Compound & Symmetry & System & Theory & Remark & Effective mass of electrons [mₑ] & measured \\
\hline
pyrite-type SnO2 & Pa-3 & at 6 GPa & PBE & - & 0.14 & SnO2 (P42/mnm) at ambient pressure: electron mass 0.3 m_e (density-of-states) \\
Cl$_{4}$Ge$_{3}$P$_{4}$Zn$_{3}$ & #44 & - & PBE & doubtful: the gap is so narrow that the bands may be inverted & 0.24 & - \\
NbVMoO8 & Cm & +1% uniaxial strain along [001] & PBEsol & - & 1.08 & - \\
MoO$_{6}$Te & #127 & at a pressure of 15 GPa & PBEsol & doubtful & 0.15 & - \\